Computed values

DFT-r2SCAN gives monoclinic Bi2(TeO4)(TeO3)2(100) (C2/c, no. 15) an E_surf of 0.44 J/m².